Simulation summary

- Na3CuAs3 in C2/m: DFT (r2SCAN) nearest neighbours (As–As) 2.45 Å, nearest neighbours (Cu–As) 2.45 Å, nearest neighbours (Na–As) 2.93 Å
- TaV2Ga2 in C2/m: DFT (r2SCAN) absorption of a small sphere in water (400 to 700 nm) 11 μm²/μm³, absorption of a small sphere in water (700 to 1350 nm) 4.2 μm²/μm³